DFT results

Formula; Space group; Theory; Remark; Magnetic moment per atom [μB/atom]
InHf2GeTe2; P-4m2; r2SCAN+rVV10; -; 0.0
monoclinic Cu16SiB16S31; P2, No. 3; r²SCAN; -; 0.0
tetragonal Pd2Cu; I4/mmm, No. 139; r²SCAN; -; 0.0
A-site-ordered perovskite LaCu3V4O12; -; r²SCAN; -; 0.1
monoclinic CsLa18O27; C2/m, No. 12; r²SCAN; -; 0.0
monoclinic MgAl2SnN4; Pc, No. 7; r2SCAN+rVV10; -; 0.0
tetragonal NaSrPdAlS4; I-4, No. 82; HSE; -; 0.0
hexagonal CsTh4Al3Si7; P-6m2, No. 187; r²SCAN; -; 0.0
ErScNi; Pmc21; r²SCAN; 4f moments left out; 0.0
orthorhombic Ta4Pd8C; Cmmm, No. 65; r²SCAN; -; 0.0
tetragonal PdHf2Te2; I4/mmm, No. 139; r2SCAN+rVV10; the magnetic order is undecided; 0.0
trigonal NaRh3Ga2; P-3m1, No. 164; r²SCAN; -; 0.0